Calculated properties

formula  space group  method  remark  average S-site bond length (first coordination sphere) [Å]
Sb2S3  C2/m  PBE+D3(BJ)  -  2.728
GaAlS3  Cm  PBEsol  -  2.373
BiSbS3  Cm  r2SCAN+D3(BJ)  -  2.809
Pb6HgZnS8  P2/m  PBE  -  2.914
Bi5Sb3S12  Pm  r²SCAN  -  2.773
BiVS4  P2/m  PBE+D3(BJ)  -  2.380
ordered Sn0.75Si0.25S2  Immm  PBE  doubtful: the result may have an error that comes from the set-up or the analysis  2.479
SnSi2S6  C2  PBE  -  2.154